DFT results

LAK gives Mg2NF (I41/amd) (at 20 GPa) a computed band gap of 3.74 eV.
HSE12s predicts that 4H-Ge (P63/mmc) (+2.4% biaxial strain in the (11-20) plane) has a computed band gap of 0.23 eV.
HSE03 gives VNb2C2 (R-3m, no. 166) a computed band gap of 0.00 eV.
DD-r2SCANH predicts that GaAl2P3 (I-4m2) (+1% biaxial strain in the (001) plane) has a computed band gap of 2.34 eV.
GW (G₀W₀@HSE06) predicts that TlHfS2Cl (P21/m, no. 11) (uniaxial strain ∥ [010]: -3%) has a computed band gap of 2.65 eV.
HSE predicts that MgLa2O4 (Imma, no. 74) (in the MgY2O4 lattice) has a computed band gap of 3.68 eV.
HSE gives ZrTaC2 (P4mm, no. 99) a computed band gap of 0.00 eV.
HSE gives KAsF4 (C2, no. 5) ((001) plane strained biaxially by +1.5%, remaining dimensions unchanged) a computed band gap of 6.30 eV.
SCAN+rVV10 gives Cs2MgI2Cl2 (I4/mmm, no. 139) a computed band gap of 4.05 eV.
RS-DDH gives LiRbTe (F-43m, no. 216) a computed band gap of 3.48 eV.
SCAN gives LiNbOsSi (F-43m) a computed band gap of 0.33 eV.
HSEsol gives Sn2SSeTe2 (P3m1, no. 156) (biaxial ε∥ = -1%, (0001) plane) a computed band gap of 0.00 eV.
GGA-PBEsol gives IrPt (P4/mmm) a computed band gap of 0.00 eV.
r²SCAN gives Sc2IrNi (Cmmm, no. 65) a computed band gap of 0.00 eV.
GW (G₀W₀@r2SCAN) predicts that perovskite KZnF3 (Pm-3m) (+3% biaxial strain in the (001) plane, other dimensions held) has a computed band gap of 7.59 eV.
r2SCANh predicts that Mg2SiO4 (P-3m1, no. 164) (uniaxial strain ∥ [11-20]: +3.6%) has a computed band gap of 6.39 eV. Measurements on unstrained Mg2SiO4 (forsterite, Pnma) find a band gap of 8.8 eV (298 K, approximate value).